Q: What does r2SCAN give for Au2Sr2Ba (space group P21/m)?
A: The shear modulus μ is 12 GPa and the Young's modulus (Y) is 32 GPa.

Task: estimate the r2SCAN+rVV10 result for Sn4CaTe5 (space group I4/mmm).
Answer: shear modulus μ 28 GPa and Young's modulus (Y) 70 GPa

Task: estimate the r2SCAN result for Ta3TiC4 (space group I4/mmm).
Answer: shear modulus μ 232 GPa and Young's modulus (Y) 562 GPa

Task: estimate the r2SCAN+U result for VMnAgO4 (space group Pnma).
Answer: shear modulus μ 35 GPa and Young's modulus (Y) 95 GPa

Task: estimate the r2SCAN result for Fe8N (space group I4/mmm).
Answer: shear modulus μ 83 GPa and Young's modulus (Y) 217 GPa

Task: estimate the r2SCAN result for Bi4Ti3Ca (space group Fmmm).
Answer: shear modulus μ 40 GPa and Young's modulus (Y) 98 GPa

Task: estimate the r2SCAN+rVV10 result for GaIn2Na (space group P4/mmm).
Answer: shear modulus μ 19 GPa and Young's modulus (Y) 48 GPa

Task: estimate the r2SCAN result for In3RuY4 (space group Im-3m).
Answer: shear modulus μ 37 GPa and Young's modulus (Y) 96 GPa